Simulation summary

| formula | space group | case | theory | remark | unpaired electron count at charge +1 | unpaired electron count at charge 0 |
|---|---|---|---|---|---|---|
| Cu2SrGeSe4 | Ama2 | Co(Cu) | r²SCAN with HSE06 band edges | further charges may be stable | 3 | 2 |